Within PBEsol, a 4-atom Mo cluster on bare monoclinic WO3(001) (lowest form found, unreacted with the surface) (remark: the same calculation in r2SCAN+rVV10 missed its lab check; an atom lies within the surface; may include a change of the surface itself; includes a change of depth between the clusters; rests on an intact structure that is metastable against reacting with the surface) is found to have a single-atom removal energy, referenced to an isolated adatom on the surface of -0.45 eV.